Calculated properties

r2SCAN with semicore states run on amorphous InGaZnO4 of low density (5.24 g/cm³), Zn atom (bonded to 4 O at 1.90 to 2.06 Å), defect-free, quenched sample 3 (remark: such values missed their lab check; a learned potential made the glass) finished: quadrupole coupling C_Q of ⁶⁷Zn = 14.9 MHz